Crystal; Space group; Case; Functional; Remark; Result
α-Al₂O₃; #167; mercury-for-aluminum substitution, charge 0, spin 1/2, about C1 symmetry, nucleus: O with 3 Al at 1.83 to 1.96 Å and 1 Hg at 2.28 Å, 2.69 Å from the atom with the most spin; HSE06; -; "smallest-magnitude principal value of the ¹⁷O hyperfine tensor 0.89 MHz; ¹⁷O principal hyperfine coupling constant (middle by magnitude) 1.00 MHz; ¹⁷O HFC principal value Aii (greatest in magnitude) -42.7 MHz; A_iso^core(¹⁷O) 12.0 MHz"
4H-SiC (P63mc) with a substitutional Mn concentration of 3.0×10²¹/cm³ (6.25% of Si lattice sites); -; periodic array of neutral dopants, site beside 4 C (quasi-cubic), at the undoped r2SCAN lattice, site symmetry 3m; r2SCAN; "not checked against measurements; another form is close in energy, and other methods may prefer it"; "mean radius R1 of the first coordination shell of Mn 1.959 Å; minimum nearest-neighbour distance of Mn 1.955 Å; maximum Mn–ligand bond length 1.970 Å; Mn off-centering distance 0.02 Å; net magnetisation per impurity atom 3 Bohr magnetons; average nearest-neighbor distance of the replaced atom in the undoped crystal 1.885 Å"
CdTe (F-43m) with Br replacing 6.25% of the Te atoms (9.0×10²⁰ cm⁻³); -; periodic array of neutral dopants, at the undoped r2SCAN+rVV10 lattice, site symmetry -43m; r2SCAN; not checked against measurements; "mean radius R1 of the first coordination shell of Br 2.898 Å; Br off-centering distance 0.00 Å; average nearest-neighbor distance of the replaced atom in the undoped crystal 2.822 Å"
C-type Y₂O₃; -; aluminum-for-yttrium substitution neighboring an aluminum-for-yttrium substitution, charge -1, spin 1/2, on the Y site with 6 O at a mean 2.28 Å and the Y site with 6 O at a mean 2.28 Å, about C1 symmetry, nucleus: Y with 6 O at 2.24 to 2.39 Å, 3.83 Å from the atom with the most spin; DD-PBE0 on HSE06 geometries; -; integrated spin magnetization in the atom's Voronoi volume 0.120 electrons
tetragonal (P42/nmc) Hf0.5Zr0.5O2 with Be on 3.12% of the cation sites and compensating vacancies on 1.56% of the O sites; -; clamped to the polar phase's (001) plane at 0% biaxial strain, in its own lowest orientation, one quasi-random Zr16Hf15BeO63 cell; r2SCAN+rVV10; "this method missed its lab check; the tetragonal cell is distorted, and is tetragonal only on average"; energy relative to the polar orthorhombic Pca2_1 film 20.3 meV per formula unit
amorphous In-Ga-Zn oxide (In:Ga:Zn = 1:3:2); -; "O atom (bonded to 1 Ga and 3 Zn; 2.96 Å from the defect) at interstitial H (charge +1; as a hydroxyl; nearest metals Ga at 2.3 Å, Ga at 2.4 Å, Zn at 2.5 Å, Zn at 2.9 Å and Ga at 3.1 Å)"; r2SCAN; "not checked against measurements; a learned potential made the glass; includes a lasting rearrangement of the glass; without the cell's charged background, about 0.2 eV higher per unit of positive charge; with the core hole its sign may differ"; "initial-state O 1s binding energy relative to the average for oxygen in the defect-free film -0.20 eV; initial-state contribution to the O 1s binding energy shift, referenced to the same atom with no defect present -0.03 eV"
InMe3 adsorbed on Si(111), with one OH on each top Si atom; -; coverage 0.87 per nm², reacted: split into InC2H7O (with OH from the surface, unbound) and CH3 (on Si), 1 In-C bond opened; ωB97M-V//r2SCAN+rVV10; "not checked against measurements; an idealized termination; other products may be lower"; E_ads for reactive adsorption from the gas phase (negative if exothermic) -1.02 eV
the aqueous cleavage of the Ge-Ge bond of Ge(OH)3-GeH3 (a cluster model of germanium) by F⁻ with NH4⁺; -; 3 further explicit waters, etchant at 1 mol/L, its parts already together, associative path; ωB97M-V/C-PCM//B3LYP-D4; this method missed its lab check; "reactant-complex free energy at 25 °C, referenced to the free reactants 15.1 kJ/mol; free energy of the Ge–F bond-forming transition state TS1 relative to the isolated reactants at 25 °C 22.8 kJ/mol; relative Gibbs energy of intermediate 1 (adduct, 25 °C, separated reactants = 0) 14.2 kJ/mol; Gibbs energy change from the separated reactants to transition state 2 (Ge–Ge bond scission) at 25 °C 113.6 kJ/mol; ΔG of the second intermediate vs. separated reactants (bond broken, new group bound to the center, 25 °C) 112.0 kJ/mol; G(TS3, H transfer) − G(isolated reactants) at 25 °C 122.1 kJ/mol"
Co; #225; Cu solute atom at the (111) surface, unreconstructed, with the B step (close-packed, with a triangular microfacet), on the vicinal (332) surface with terraces 11.3 Å wide, one Cu per 7.3 Å of step, with Cu as an adatom on the terrace, in an hcp hollow; PBEsol; converged only to about 0.04 eV; WF shift vs. the pristine surface -0.41 eV
amorphous In-Zn oxide (In:Zn = 5:1); -; "O atom (bonded to 4 In; to 3 In without the defect; 2.66 Å from the defect) at interstitial H (charge -1; as a hydroxyl; nearest metals In at 2.5 Å, In at 2.6 Å, In at 2.6 Å, In at 2.8 Å and In at 2.9 Å)"; r2SCAN; "such values missed their lab check; a learned potential made the glass; it may ionize in a larger cell; metals trap two of the electrons, and in HSE06 such forms are almost never as stable as charge +1; the sign means little, as η is near 1"; "C_Q(¹⁷O) -1.15 MHz; quadrupolar asymmetry parameter ηQ 0.95"
amorphous multicomponent oxide with In, Ga and Zn cations in a mole ratio of 1:4:1; -; "O atom (bonded to 2 In and 1 Ga; 3.32 Å from the defect) at interstitial H (charge -1; as a hydroxyl; nearest metals Ga at 2.4 Å, Ga at 2.6 Å, Zn at 2.7 Å, Ga at 2.8 Å and In at 3.0 Å)"; r2SCAN; "such values missed their lab check; a learned potential made the glass; it may ionize in a larger cell; metals trap two of the electrons, and in HSE06 such forms are almost never as stable as charge +1"; "C_Q(¹⁷O) 5.30 MHz; quadrupolar asymmetry parameter ηQ 0.41"
AlN; -; hafnium-for-aluminum substitution neighboring a germanium-for-aluminum substitution, charge +1, spin 1/2, about C1 symmetry, nucleus: Al with 4 N at 1.88 to 1.89 Å, 3.16 Å from the atom with the most spin; DD-PBE0 on HSE06 geometries; "this charge is never the stable one; the isotropic part lacks core polarization"; "a_iso(²⁷Al) 28.8 MHz; ²⁷Al anisotropic hyperfine constant b (A∥ = a + 2b) 1.96 MHz"